1. orthorhombic TeO2 in P212121, #19, Ni-for-Te substitution, doped with 12.5% nickel: DFT (r2SCAN) net spin moment of the cell 2 μB, largest spin moment on one atom 1.671 μB
2. FeSi-type CoSi, Be-for-Si substitution, doped with 25% beryllium: rSCAN net spin moment of the cell 2.059 μB, largest spin moment on one atom 0.629 μB
3. NaHgPO4 in Cmcm, Ge substituting for P, 1 in 4: r2SCAN+D3(BJ) net spin moment of the cell 1 μB, largest spin moment on one atom 0.266 μB
4. tetragonal SrNbNO2 in P4mm, #99, Si-for-N substitution, 1/8 substitution: hybrid DFT (HSE06) (remark: doubtful) net spin moment of the cell 0.000 μB, largest spin moment on one atom 0.001 μB
5. tetragonal MgBi2O6 in P42/mnm, #136, P-for-O substitution (site 2 of 2), 1/24 substitution: hybrid DFT (HSE06) (remark: doubtful) net spin moment of the cell 0.500 μB, largest spin moment on one atom 0.149 μB
6. rhombohedral Ba6Os2N6O in R-3, #148, neutral interstitial Li atom, 30-site supercell: hybrid DFT (HSE06) net spin moment of the cell 1.003 μB, largest spin moment on one atom 0.409 μB
7. fergusonite GdNbO4, Ti-for-Gd substitution, 1/4 substitution: r2SCAN+SOC net spin moment of the cell 21.93 μB, largest spin moment on one atom 6.695 μB, largest orbital moment on one atom, in size 0.023 μB
8. RaMnTeO6 in P312, neutral O vacancy, 27-atom cell: DFT (PBEsol) (remark: doubtful: the cell isn't fully relaxed) net spin moment of the cell 9 μB, largest spin moment on one atom 2.449 μB
9. monoclinic La3NTe3 in C2/m, #12, P-for-Te substitution (next to 5 La and 1 Te), doped with 5.56% phosphorus: r2SCAN+D3(BJ)-ATM net spin moment of the cell 1 μB, largest spin moment on one atom 0.374 μB
10. melilite-type Ca2CoSi2O7, Y-for-Ca substitution, 1/8 substitution: r2SCAN+rVV10 net spin moment of the cell 11 μB, largest spin moment on one atom 2.361 μB
11. hexagonal WMo3S4Te4 in P-6m2, #187, neutral Mo vacancy (next to 6 Te), 48-site supercell: BEEF-vdW net spin moment of the cell 0.003 μB, largest spin moment on one atom 0.000 μB
12. monoclinic SiS2 in P21/c, #14, vanadium-for-Si substitution, 1/12 substitution: DFT-LDA net spin moment of the cell 1 μB, largest spin moment on one atom 0.943 μB